DFT results

- amorphous InGaZnO4 quenched at 3 K/ps, In atom (with a share of the trapped electrons; neighbours O at 2.07, 2.10 and 2.36 Å; nearest metal In at 2.93 Å; 1.79 Å from the defect) at an O vacancy holding one H (charge -1; as H on metal; the missing O was bonded to 2 In and 1 Zn; nearest metals In at 1.8 Å, In at 1.8 Å, Zn at 2.0 Å, Ga at 3.0 Å and Ga at 3.4 Å): HSE06 ΔSCF on r²SCAN geometries (remark: not checked against measurements; a learned potential made the glass; metals trap two of the electrons, and in HSE06 such forms are almost never as stable as charge +1; without the cell's charged background, about 0.2 eV higher per unit of positive charge) ΔBE(In 3d) relative to the In mean in the defect-free film -0.54 eV